We ran LDA on a sheet of Sb2STe2 (Pm) (1 layer) and found that its directional harmonic mean hole mass ⟨1/m_h*⟩⁻¹ is 0.510 m₀.
When orthorhombic Zn4HgTe5 (#44) is calculated with r2SCAN, the directional harmonic mean hole mass ⟨1/m_h*⟩⁻¹ is 0.221 m₀.
We ran PBEsol on monoclinic HgZnSSe (#9) (remark: doubtful: the gap is so narrow that the bands may be inverted) and found that its directional harmonic mean hole mass ⟨1/m_h*⟩⁻¹ is 0.075 m₀.
When tetragonal CdAgCsTe2 (#119) is calculated with PBEsol, the directional harmonic mean hole mass ⟨1/m_h*⟩⁻¹ is 0.354 m₀, the arithmetic mean of the Voigt and Reuss shear moduli is 6.76 GPa, the E_VRH is 18.53 GPa, the stiffness matrix element C11 is 53.19 GPa and the stiffness matrix element C12 is 10.17 GPa.